DFT results

the loss of one H atom from adsorbed SiHF3 to the Ni/Si-terminated NiSi(111) surface, leaving SiF3* and H* was studied in RPBE//rev-vdW-DF2 (remark: not checked against measurements), where its reaction energy for separately adsorbed reactants and products equals -1.02 eV.

Within r2SCAN, a regular O atom near the interface of amorphous Al2O3 on β-Ga2O3(-201) (3.4 Å into the amorphous Al2O3 from interface 1, total charge +1, reaction: O-H → H on another O, sought towards the channel's middle) (remark: one path at one site in one model; not checked against measurements) is found to have a reverse activation energy of 0.05 eV.

Co_In in zincblende indium phosphide (space group F-43m) (with the pure elements as reservoirs) was studied in HSE06 (remark: a hybrid suits this metal reservoir poorly; not checked against measurements), where its formation energy with the Fermi level at midgap equals 0.51 eV, its favoured charge state with the Fermi energy at the middle of the band gap equals -1 e, its formation energy at the VBM for charge state 0 equals 1.07 eV and its formation energy at the VBM for charge state -1 equals 1.22 eV.

Within ωB97M-V//ωB97X-D3(BJ), gas-phase dissociative attachment (e + RhH(PF3) → PF3 + RhH⁻) (remark: not checked against measurements) is found to have a minimum energy thermochemically required for the reaction at 0 K of 1.13 eV.

The recoil ejection of OH from the surface of hydroxylated α-Al2O3(0001), with 15.3 bridging OH per nm² (kick along the outward normal to the group OH as a whole, which has 2 O-Al bonds to the surface and whose O lies 0.86 Å below the highest atom, 1.37 nm² cell at 0 K) was studied in r2SCAN (remark: not checked against measurements), where its neutral OH removal energy at frozen geometry equals 6.75 eV.

Within ωB97M-V with measured sublimation enthalpies and rev-vdW-DF2's formation energy of the solid, the reaction 5 Ni(tmeda)Cl2(g) + 3 AlI3(g) → Ni5Al3(s) + 4 tmeda(g) + 2 C2H2(g) + 2 HCN(g) + 9/2 I2(g) + 10 HCl(g) (tmeda: tetramethylethylenediamine) (remark: this method missed its lab check) is found to have a ΔH(298 K) of reaction of 18.69 eV.

Mo((CH3)3CN) adsorbed on Si-terminated tetragonal MoSi2(112) was studied in r2SCAN+rVV10//rev-vdW-DF2 (remark: the same calculation in rev-vdW-DF2 missed its lab check), where its reaction energy to form it from solid molybdenum and gaseous CH4, NH3 and H2 equals 2.38 eV.

the first transition state in the aqueous oxidation of the Ge-Si bond of Ge(OSiH3)3-SiH3 (a cluster model of SiGe under its native oxide) by HO2⁻ (3 further explicit waters, etchant at 1 mol/L, multistep oxidation; at this point: Ge-O forms) was studied in ωB97M-V/SMD//B3LYP-D4 (remark: the vibrations don't confirm a saddle), where its Wiberg bond index of the Ge–Si bond to the leaving group equals 0.91, its q_IAO(central Ge) equals 1.30 e, its net atomic charge of the leaving Si from IAO population analysis equals 0.47 e and its Wiberg bond index (WBI) for the incipient Ge–O bond equals 0.03.